Calculated properties

ferroelectric orthorhombic hafnium dioxide, pair made of a La substitutional on Hf and an O-site vacancy (La_Hf–V_O)
functional: r²SCAN
metastable charge-state transition level (-/2-) referenced to the VBM: 4.56 eV
metastable charge-state transition level (2-/3-) referenced to the VBM: 4.56 eV